Task: estimate the r²SCAN+rVV10 result for Sn<sub>2</sub>Ba<sub>3</sub>S<sub>7</sub> in P2<sub>1</sub>/c.
Answer: calculated smallest direct band-gap energy E<sub>g</sub>,dir 2.71 eV and calculated band-gap energy (incl. SOC) 2.66 eV

Task: estimate the r²SCAN result for ZnAgCa<sub>3</sub> in P2<sub>1</sub>/m.
Answer: real part of the dielectric function at 633 nm -11 and imaginary dielectric function ε<sub>2</sub>(633 nm) 6.9

Q: What does HSE give for Pa<sub>2</sub>ICl<sub>8</sub> in C2/m?
A: The calculated VBM–CBM gap is 0.84 eV.

Q: What does r²SCAN give for Cu<sub>2</sub>SrAs<sub>2</sub> in P4/nmm?
A: The elastic constant C<sub>11</sub> is 124 GPa, the elastic constant C<sub>12</sub> is 56.0 GPa, the elastic constant C<sub>13</sub> is 64.9 GPa, the elastic constant C<sub>33</sub> is 125 GPa, the elastic constant C<sub>44</sub> is 52.8 GPa and the elastic constant C<sub>66</sub> is 31.9 GPa.

Task: estimate the r²SCAN result for CaPt2As2 in P4/nmm.
Answer: absorptive part of the interband relative permittivity at 0.5 eV 60, absorptive part of the interband relative permittivity at 0.75 eV 37, absorptive part of the interband relative permittivity at 1 eV 28, absorptive part of the interband relative permittivity at 1.25 eV 28, absorptive part of the interband relative permittivity at 1.5 eV 24 and absorptive part of the interband relative permittivity at 2 eV 9.8

Q: What does r²SCAN give for Mn3FePd12 in P4/mmm?
A: The number of 3d electrons per manganese atom in filled states is 5.4, the E<sub>F</sub>-referenced center of mass of the occupied Mn 3d partial DOS is -2.86 eV, the number of 3d electrons per iron atom in filled states is 6.3, the E<sub>F</sub>-referenced center of mass of the occupied Fe 3d partial DOS is -3.94 eV, the number of 4d electrons per palladium atom in filled states is 9.3 and the E<sub>F</sub>-referenced center of mass of the occupied Pd 4d partial DOS is -2.75 eV.

Q: What does r²SCAN give for Ca<sub>2</sub>Sr<sub>5</sub>Ba<sub>2</sub> in C2/m?
A: The magnetization M is 0.00 μ_B/atom.

Measurements on Al4Mn13Sb2Si2O28 (C2/m) find a refractive index of 1.92 (katoptrite, single crystal, at 589 nm, least principal value).
Task: estimate the r²SCAN+U shifted to the HSE06 gap result for Al<sub>4</sub>Mn<sub>13</sub>Sb<sub>2</sub>Si<sub>2</sub>O<sub>28</sub> in C2/m.
Answer: n<sub>∞</sub> 1.85, high-frequency dielectric constant 3.41, 589 nm refractive index 1.88, static electronic birefringence 0.036, birefringence Δn at 589 nm 0.035 and V<sub>d</sub> 34

Q: What does r²SCAN+rVV10 give for CdAu<sub>2</sub>At<sub>4</sub> in I-42m?
A: The formation energy from the elements is -0.07 eV atom⁻¹.

Task: estimate the r²SCAN result for Pt<sub>3</sub>Co<sub>2</sub> in I4/mmm.
Answer: incompressibility 237 GPa

Task: estimate the r²SCAN+rVV10 result for TaTiSe<sub>4</sub> in P2/m.
Answer: elastic constant C<sub>11</sub> 135 GPa, elastic constant C<sub>12</sub> 28.5 GPa, elastic constant C<sub>13</sub> 9.8 GPa, elastic constant C<sub>22</sub> 135 GPa, elastic constant C<sub>23</sub> 10.3 GPa and elastic constant C<sub>33</sub> 43.7 GPa

Q: What does r²SCAN+rVV10 give for AgY<sub>3</sub>S in Pnma?
A: The mean atoms-in-molecules (AIM) charge on Y is 1.36 e, the mean atoms-in-molecules (AIM) charge on Ag is -2.30 e and the mean atoms-in-molecules (AIM) charge on S is -1.79 e.

Q: What does r²SCAN+rVV10 give for Bi<sub>3</sub>AgTe<sub>5</sub> in C2/m?
A: The shortest Ag–Te distance is 2.81 angstrom and the shortest Bi–Te distance is 2.94 angstrom.

Q: What does r²SCAN+rVV10 give for SrS<sub>3</sub> in Aea2?
A: The energy offset between the first and second valence bands is 0.97 eV.

Q: What does r²SCAN give for Na10EuSn12 in I-43m?
A: The magnitude of the spin contribution to the europium magnetic moment in the presence of SOC is 6.84 μB.

Task: estimate the r²SCAN result for InZn<sub>8</sub>Y<sub>3</sub> in R3m.
Answer: bare intraband plasma frequency ħω_p 3.55 eV, minimum Drude plasma frequency over polarization directions 2.56 eV, energy of the lowest plasmon mode 12.97 eV, Q<sub>LSP</sub> (−ε′/ε″) at 633 nm 0.72, percentage of solar radiation absorbed by an opaque slab 30 % and VLT (10 nm film) 22 %

Task: estimate the r²SCAN result for Pt12In3Sn in P4/mmm.
Answer: average interband ε₂ between 800 and 2500 nm 29

Task: estimate the r²SCAN result for PdNbHf in P4/nmm.
Answer: mean atoms-in-molecules (AIM) charge on Hf 1.35 e, mean atoms-in-molecules (AIM) charge on Nb -0.26 e and mean atoms-in-molecules (AIM) charge on Pd -1.09 e

Q: What does r²SCAN give for HfScC in Pmmn?
A: The bare intraband plasma frequency ħω_p is 3.38 eV, the minimum Drude plasma frequency over polarization directions is 2.39 eV, the energy of the lowest plasmon mode is 14.83 eV, the percentage of solar radiation absorbed by an opaque slab is 52 %, the VLT (10 nm film) is 41 % and the width of the hyperbolic region is 0.00 eV.

Q: What does r²SCAN+rVV10 give for Tl2BiAuCl6 in P1?
A: The energy offset between the first and second valence bands is 0.56 eV.

Q: What does r²SCAN give for AgAl<sub>2</sub>O<sub>6</sub>As in C2/c?
A: The dE_g/dP is 1.7 meV/GPa, the calculated bandgap volume deformation potential α<sub>V</sub> is -0.16 eV, the calculated volume deformation potential of the minimum direct band gap is 0.59 eV and the K is 99.2 GPa.

Task: estimate the HSE result for C8H18N12 in P-1.
Answer: calculated VBM–CBM gap 4.98 eV

Task: estimate the r²SCAN+rVV10 result for Cs2PtP2 in Cmcm.
Answer: mean atoms-in-molecules (AIM) charge on Cs 0.74 e, mean atoms-in-molecules (AIM) charge on Pt -0.44 e and mean atoms-in-molecules (AIM) charge on P -0.52 e

Q: What does r²SCAN give for U<sub>2</sub>AsN<sub>2</sub> in P-3m1?
A: The shear elastic modulus is 78.4 GPa, the modulus of elasticity is 196 GPa, the ν is 0.25, the calculated density is 11.1 g/cc, the K is 132 GPa and the universal anisotropy index A^U is 0.09.

Q: What does r²SCAN give for Cd<sub>2</sub>RbF<sub>5</sub> in Immm?
A: The mean atoms-in-molecules (AIM) charge on Rb is 0.91 e, the mean atoms-in-molecules (AIM) charge on Cd is 1.50 e and the mean atoms-in-molecules (AIM) charge on F is -0.78 e.

Q: What does r²SCAN give for Ga<sub>4</sub>AuPd in I4<sub>1</sub>/amd?
A: The calculated band-gap energy (incl. SOC) is 0.00 eV.

Task: estimate the r²SCAN+U shifted to the HSE06 gap result for CoLi<sub>8</sub>O<sub>6</sub> in P6<sub>3</sub>cm.
Answer: index of refraction at 589 nm for light polarized perpendicular to the c-axis 1.96 and n (E ∥ c, λ = 589 nm) 1.99

Task: estimate the r²SCAN result for Ti<sub>3</sub>C<sub>2</sub>N in Immm.
Answer: absorptive part of the interband relative permittivity at 3 eV 14 and absorptive part of the interband relative permittivity at 5 eV 11

Q: What does r²SCAN give for Au<sub>4</sub>Cu<sub>3</sub> in I4/mmm (remark: metallic, and in good metals electrons carry most of the heat)?
A: The Pugh's ductility index (B/G) is 7.28, the P-wave velocity V<sub>P</sub> is 3.43 km/s, the S-wave velocity V<sub>S</sub> is 1.17 km/s, the average acoustic velocity is 1.33 km/s, the T<sub>D</sub> is 160 K and the minimum lattice thermal conductivity is 0.53 W/mK.

Q: What does r²SCAN give for GaZn<sub>5</sub> in P4/mmm?
A: The L* value is 94, the CIELAB a* is 0.00, the b* value is 2 and the CIELAB chroma is 2.

Task: estimate the r²SCAN result for monoclinic Ga2S3 in Cc.
Answer: m<sub>e</sub>* (DOS) 0.28 m0, effective density of states for electrons at room temperature 3.8e+18 per cm³, CB1–CB2 separation 0.59 eV, effective mass of holes 1.3 m0, m<sub>h</sub>* (DOS) 2.5 m0 and effective density of states in the valence band at room temperature 1e+20 per cm³

Task: estimate the r²SCAN+SOC result for SrTlPS<sub>4</sub> in Pnma.
Answer: valence-band spin splitting 0.00 meV, valence-band spin-splitting strength α<sub>v</sub> 0.00 eV Å, magnitude of the conduction-band spin splitting 0.00 meV and spin-splitting strength α in the conduction band 0.00 eV Å